Computed values

Formula & System & Method & Remark & (+1/−1) thermodynamic transition level below the conduction band edge [eV] & (+1/−1) thermodynamic transition level above the valence band edge [eV] \\
\hline
nitrogen substituting for oxygen in amorphous InGaZnO4 generated with a cooling rate of 270 K/ps & site average & HISS & a learned potential made the glass; not checked against measurements, and a related check on crystals missed & 1.29 & 2.07 \\